First-principles data

compound	case	theory	d_min(H_molecule–Cl_surface) [Å]	Q_Bader(adsorbate) [e]
Cl/NH-terminated β-Si₃N₄(0001) (6.0 Cl nm⁻², 6.0 NH nm⁻²)	tetrakis(ethylmethylamido)hafnium adsorbed, slab cell with a surface area of 1.50 nm²	r2SCAN+rVV10	2.83	0.01